1. bulk diffusion of Sb in fcc Cu: DFT (r2SCAN) (remark: this method missed its lab check) activation energy including any defect formation 1.63 eV
2. MgF2(s) (P42/mnm), etch reaction MgF2(s) + Hacac(g) → MgF(acac)(g) + HF(g): r2SCAN+rVV10 overall reaction energy per atom removed 3.50 eV